Crystal & Space group & System & Functional & Remark & Result \\
\hline
MgLaPt$_{2}$Zn$_{2}$ & P-3m1, no. 164 & - & SevenNet-0 (machine-learned potential) & - & lowest zone-center optical phonon frequency (negative if imaginary) 48.86 cm^-1 \\
CsRbLiInH$_{6}$ & P3m1, no. 156 & - & DFT-r2SCAN & - & lowest zone-center optical phonon frequency (negative if imaginary) 44.62 cm^-1; mean high-frequency relative permittivity 3.290; polarization-averaged long-wavelength refractive index 1.814; birefringence Δn (n$_{e}$ − n$_{o}$) 0.059 \\
TiAl$_{2}$ & Cmmm, no. 65 & - & HSE03 & - & lowest zone-center optical phonon frequency (negative if imaginary) 223.0 cm^-1 \\
Co$_{2}$RuSi$_{2}$ & I4/mmm, no. 139 & - & PET-OMat-S (machine-learned potential) & - & lowest zone-center optical phonon frequency (negative if imaginary) -42.98 cm^-1 \\
CuIn$_{2}$AsSe$_{2}$ & I-4m2, no. 119 & - & DFT-PBEsol & - & lowest zone-center optical phonon frequency (negative if imaginary) 42.07 cm^-1 \\
InAl4N3As2 & I-4m2 & - & DFT-r2SCAN & - & lowest zone-center optical phonon frequency (negative if imaginary) 42.63 cm^-1 \\
Ta$_{2}$Mo$_{3}$ & I4/mmm, no. 139 & at the lattice parameters of W$_{2}$Mo$_{3}$ & SevenNet-0 (machine-learned potential) & - & lowest zone-center optical phonon frequency (negative if imaginary) 81.80 cm^-1 \\
MgSc$_{2}$Se$_{2}$Te$_{2}$ & P1, no. 1 & at the lattice parameters of MgGa$_{2}$Se$_{2}$Te$_{2}$ & DFT-PBEsol & - & lowest zone-center optical phonon frequency (negative if imaginary) 46.93 cm^-1; mean high-frequency relative permittivity 7.639; polarization-averaged long-wavelength refractive index 2.764 \\
Al5P4Sb & Cm & on the lattice of Ga5P4Sb & DFT-PBEsol & - & lowest zone-center optical phonon frequency (negative if imaginary) 63.68 cm^-1 \\
Hf$_{2}$TiS$_{6}$ & P-3m1, no. 164 & -2% (0001) biaxial strain & rVV10 & - & lowest zone-center optical phonon frequency (negative if imaginary) -68.35 cm^-1 \\
TiW$_{6}$ & R-3m, no. 166 & - & HSE12s & - & lowest zone-center optical phonon frequency (negative if imaginary) 141.7 cm^-1 \\
La$_{4}$Sc & I4/m, no. 87 & - & DFT-PBEsol & - & lowest zone-center optical phonon frequency (negative if imaginary) 58.08 cm^-1 \\
AlNb$_{2}$Ru$_{3}$ & P4/mmm, no. 123 & - & DFT-PBEsol & - & lowest zone-center optical phonon frequency (negative if imaginary) 90.76 cm^-1 \\
ordered Si$_{0.5}$Ge$_{0.5}$ & P3m1, no. 156 & +4.5% (0001) biaxial strain & PET-MAD-S 1.6 (machine-learned potential) & - & lowest zone-center optical phonon frequency (negative if imaginary) 57.85 cm^-1 \\
CsKNa$_{2}$Te$_{2}$ & P4mm, no. 99 & +1.2% (110) biaxial strain & DFT-PBEsol & - & lowest zone-center optical phonon frequency (negative if imaginary) 48.09 cm^-1 \\
MgLaCu$_{2}$Zn$_{2}$ & P-3m1, no. 164 & - & DFT-PBEsol & - & lowest zone-center optical phonon frequency (negative if imaginary) 76.71 cm^-1 \\
B2 NiAl & Pm-3m & +6.75% shear strain between [001] and [110] & EAM (force field) & - & lowest zone-center optical phonon frequency (negative if imaginary) 285.6 cm^-1 \\
Cu$_{2}$Co & P-3m1, no. 164 & - & SevenNet-l3i5 (machine-learned potential) & - & lowest zone-center optical phonon frequency (negative if imaginary) 81.56 cm^-1 \\
sodium lutetium sulfide & R-3m, no. 166 & biaxially strained by +3% in the (0001) plane, cell otherwise fixed & DFT-r2SCAN & - & lowest zone-center optical phonon frequency (negative if imaginary) 107.9 cm^-1; mean high-frequency relative permittivity 4.705; polarization-averaged long-wavelength refractive index 2.169; birefringence Δn (n$_{e}$ − n$_{o}$) -0.287 \\
SrAg$_{2}$Al$_{3}$ & P6/mmm, no. 191 & at the lattice parameters of SrPd$_{2}$Al$_{3}$ & DFT-HSE06 & - & lowest zone-center optical phonon frequency (negative if imaginary) 111.5 cm^-1 \\
TiO & P-62m & - & SevenNet-0 (machine-learned potential) & - & lowest zone-center optical phonon frequency (negative if imaginary) 99.24 cm^-1 \\
In$_{2}$Ga$_{2}$N$_{3}$As & Pmm2, no. 25 & +1.2% (010) biaxial strain & GFN1-xTB (tight binding) & - & lowest zone-center optical phonon frequency (negative if imaginary) 17.52 cm^-1 \\
CoAsS & Pmn21 & - & DFT (LDA) & - & lowest zone-center optical phonon frequency (negative if imaginary) 161.9 cm^-1 \\
Ti$_{2}$ZnAl & P4/mmm, no. 123 & - & SevenNet-0 (machine-learned potential) & - & lowest zone-center optical phonon frequency (negative if imaginary) 137.2 cm^-1 \\
La$_{2}$Br$_{4}$ICl & Amm2, no. 38 & +2.4% [010]/[100] shear strain & DFT-r2SCAN & - & lowest zone-center optical phonon frequency (negative if imaginary) 49.29 cm^-1; mean high-frequency relative permittivity 3.943; polarization-averaged long-wavelength refractive index 1.986 \\
BeCdHgSe3 & P3m1 & - & DFT-PBEsol & - & lowest zone-center optical phonon frequency (negative if imaginary) 24.30 cm^-1; lattice contribution to the thermal conductivity normal to the c axis at 300 K 1.270 W/m·K \\
ordered Zn$_{0.8}$Hg$_{0.2}$O & I4/m, no. 87 & - & DFT (LDA) & - & lowest zone-center optical phonon frequency (negative if imaginary) 67.65 cm^-1 \\
ScIrFeGa & F-43m, no. 216 & - & DFT-PBEsol & - & lowest zone-center optical phonon frequency (negative if imaginary) 157.6 cm^-1 \\
bromine(V) fluoride & Cmc2$_{1}$, no. 36 & under an applied pressure of 4.5 GPa & MACE-MPA-0+D3(BJ) (machine-learned potential) & doubtful: it relaxed to a cell whose proportions differ from the given one's by over 8% & lowest zone-center optical phonon frequency (negative if imaginary) -59.49 cm^-1 \\
InGaAl2O6 & R3m & - & DFT-PBEsol & - & lowest zone-center optical phonon frequency (negative if imaginary) 95.81 cm^-1; mean high-frequency relative permittivity 3.956; polarization-averaged long-wavelength refractive index 1.989; birefringence Δn (n$_{e}$ − n$_{o}$) -0.029 \\
KAg$_{2}$AsCl$_{6}$ & R-3, no. 148 & - & DFT-PBEsol & - & lowest zone-center optical phonon frequency (negative if imaginary) 28.14 cm^-1; mean high-frequency relative permittivity 3.589; polarization-averaged long-wavelength refractive index 1.894; birefringence Δn (n$_{e}$ − n$_{o}$) -0.361 \\
L12 CrNi$_{3}$ & Pm-3m, no. 221 & - & DFT-HSE06 & doubtful & lowest zone-center optical phonon frequency (negative if imaginary) 205.7 cm^-1 \\